Within HSE06 ΔSCF on r2SCAN+rVV10 geometries, a C atom (in C5H9N2, which has no bond to the surface; bonded to H and 2 N) of reacted 1,3-dimethylimidazol-2-ylidene (turned into C5H9N2 (with H from the slab, with no bond to the surface)) on amorphous SiO2 with a surface OH density of 4.1 nm⁻² (adsorbed at a surface density of 0.69 × 10¹⁴ per cm²) (remark: its lab check passed, but had no case like this; one small patch, and a learned potential made the glass; the surface is metastable, as it has a lower form; other products may be lower) is found to have a C 1s binding energy (referenced to the vacuum level of the adsorbate-free surface, calibrated to one measured line) of 293.17 eV.
Within HSE06 ΔSCF on r2SCAN+rVV10 geometries, a C atom (in C4H10Al; bonded to 3 H and C; one of 2 alike) of the adsorbed product of the step Si-H* + AlEt3 → Si-AlEt2* + C2H6 on dimerized Si(100) (2×1) with a monolayer of H, one on each dimer atom (adsorbed at a surface density of 0.85 × 10¹⁴ per cm²) (remark: its lab check passed, but had no case like this; the product may have lower forms) is found to have a C 1s binding energy (referenced to the vacuum level of the adsorbate-free surface, calibrated to one measured line) of 289.50 eV.